Simulation summary

Compound, Case, Method, Remark, Distance from O to Ge (the 2 nearest Ge among the neighbors of O and of its starting site) [Å], Distance from O to Ge (the 3rd nearest Ge among the neighbors of O and of its starting site) [Å], Distance from O to Ge (the 4th to 5th nearest Ge among the neighbors of O and of its starting site) [Å], Distance from O to Ge (the 6th nearest Ge among the neighbors of O and of its starting site) [Å]
Ge, "O_Ge defect, q = -2, O displaced from the lattice site on relaxation, similar to a vacancy–interstitial complex", hybrid DFT (HSE06), "rough, as its electronic state depends on the k-points; rough, as it relaxed to another structure than r2SCAN's; that move may be an artifact of one k-point", 1.84, 2.88, 3.10, 3.16